Simulation summary

At the HISS level, intermetallic Pd13Al9 (No. 164) shows a DOS near EF (about ±0.4 eV) of 0.216 states/eV per atom.
At the PBEsol level, a (10-10) slab of TiNi2Si6 (titanium nickel silicide) (No. 164) (t_film = 12.8 Å) shows a γ_surf of 1.60 J m-2.
According to PBEsol, a (010) slab of Rb2AgCl7 (rubidium silver chloride) (No. 12) (t_film = 13.7 Å) has a CBM depth below vacuum of 6.09 eV.
At the PBEsol level, Zr-site Zn (Zn_Zr) (6-fold site) in hexagonal ZrO (1 out of 18) shows a substitution energy E_sub of 3.80 eV.
At the HSEsol level, a (11-20) slab of Sr2PtNiO6 (strontium platinum nickel oxide) (No. 148) (t_film = 5.6 Å) shows a CBM depth below vacuum of 4.91 eV.
At the HSE06+D3(BJ) level, Se-site Cl (Cl_Se) (next to 1 Pt and 2 Sn) in VSn2PtSe8 (vanadium tin platinum selenide) (No. 10) (1 out of 16) shows a M_tot per cell of 3.254 μ_B and a maximum local spin moment of 1.913 μ_B.
In experiments on HgSe (F-43m), the ionisation energy is 5.8 eV (photoelectric threshold). According to HSE06, a (100) slab of HgSe (mercury selenide) (No. 31) (t_film = 15.8 Å) has an E_vac − E_VBM of 5.49 eV.
At the r2SCAN+rVV10 level, the intermetallic CoCu2Al3 (11-20) surface (No. 156) (t_film = 8.2 Å) shows a work function Φ of 4.29 eV.
According to HSEsol, the intermetallic CoCu2 (001) surface (No. 10) (t_film = 18.5 Å) has a computed E_gap of 0.00 eV.
At the HSE12s level, the (11-20) surface of ScPt4Al3 (R-3m) (8.6 Å film) shows a DOS near EF (about ±0.2 eV) of 0.342 states/eV per atom.
According to HSE06+D3(BJ), ScSbS3 (P21/m) has a computed direct gap Eg,dir of 1.688 eV.
According to r2SCAN, DyNi2P2 (I4/mmm) has a computed E_gap of 0.00 eV.
At the rVV10 level, Ga-site Ti (Ti_Ga) (site 1 of 2) in GaSe (gallium selenide) (No. 187) (1 out of 16) shows a M_tot per cell of 1 μ_B and a maximum local spin moment of 0.692 μ_B.
At the r2SCAN level, Ag2HgGeTe3S (P1) shows a volumetric mass density of 6.320 g/cm³, an average nearest-neighbour interatomic distance of 2.522 Å, a length of lattice vector a of 6.218 Å, a lattice parameter b of 6.324 Å, a lattice parameter c of 7.428 Å and a mean nearest-neighbour (NN) distance of tellurium for a coordination number of 4 of 2.769 Å.
At the revTPSS level, CrSb3Se6S2 (No. 12) (remark: doubtful: it includes the strain energy of another functional's geometry) shows a ΔE_mix vs. R-3m CrSb3S8 and R-3m CrSb3Se8 of 1.089 meV per atom.
According to r2SCAN, the intermetallic Ba2SrZn (110) surface (No. 99) (t_film = 11.4 Å) has a γ_surf of 0.38 J m-2.
At the mTASK level, a neutral Na vacancy in a sheet of Na2HfI6 (36-atom cell) shows a M_tot per cell of 1 μ_B and a maximum local spin moment of 0.096 μ_B.
At the HISS level, intermetallic SrMg5 (No. 191) shows a DOS near EF (about ±0.4 eV) of 0.480 states/eV per atom.
At the HSE06 level, S-site As (As_S) (site 4 of 4) in Pb2SnS2Se (No. 6) (1 out of 8) shows a computed ε(lowest unoccupied) − ε(highest occupied) of 0.000 eV.
According to vdW-DF3-opt1, a (10-10) slab of Hf2ZnC (hafnium zinc carbide) (approximately 8 Å thick, indexed in the ordered unit cell, with Pb on the outermost Zn sites) has a work function Φ of 4.12 eV.
At the r2SCAN level, a neutral missing Ga atom (v_Ga) in Hf5Ga2N3 (hafnium gallium nitride) (No. 166) (relative to the pure elements, supercell of 40 atoms) shows a formation enthalpy of 2.96 eV.
At the optB86b-vdW level, KIrS2 (potassium iridium sulfide) (No. 166) shows an electron effective mass of 0.40 m0.
At the PBEsol level, K2SBr5Cl (I4mm) (remark: doubtful) shows a hole effective mass mh* harmonically averaged over directions of 0.916 m0.
At the r2SCAN level, the intermetallic GaAlBi2 (11-20) surface (No. 160) (t_film = 9.0 Å) shows a computed E_gap of 0.60 eV.
At the vdW-DF3-opt2 level, neutral interstitial C (C_i) in Ti4GeC2P (No. 187) (32-atom host supercell) shows a DOS near EF (about ±0.4 eV) of 0.369 states/eV per atom.
At the HSE06 level, a neutral Sr antisite on the Mg site (Sr_Mg) in SrCaMgPSb (No. 9) (30-atom host supercell) shows a computed maximum gap around the Fermi energy of 1.570 eV and a computed ε(lowest unoccupied) − ε(highest occupied) of 1.570 eV.
At the HSE06 level, the Al2CS (110) surface (No. 122) (t_film = 5.3 Å) shows an average nearest-neighbour interatomic distance of 1.966 Å, a film thickness t from the outermost nuclear positions of 4.155 Å and a minimum atomic pair distance r_min of 1.835 Å.
According to HSE06, Bi-site In (In_Bi) (7-fold site) in triclinic BiNbO4 (1 out of 4) has a length of lattice vector a of 5.439 Å, a lattice parameter b of 7.604 Å, a lattice parameter c of 7.829 Å, an avg. dopant–NN distance (7 neighbors) of 2.364 Å and a change in cell volume per atom of -4.085 %.
According to r2SCAN+D3(BJ), a sheet of Hf4Se5Te3 (Pm) (2 layers) has a CBM depth below vacuum of 4.98 eV.
At the r2SCAN+D3(BJ) level, a neutral As vacancy (site 3 of 5) in GaAl7As8 (Amm2) (64-atom cell, from the pure elements) (remark: doubtful: it includes the strain energy of another functional's geometry) shows a formation enthalpy of 4.85 eV.
At the PET-MAD-S 1.6 (machine-learned potential) level, the (111) surface of K2Po (Fm-3m) (9.6 Å film) shows a γ_surf of 0.18 J m-2.
At the r2SCAN level, the intermetallic Ba2Ag (110) surface (No. 139) (t_film = 11.5 Å) shows a computed E_gap of 0.00 eV.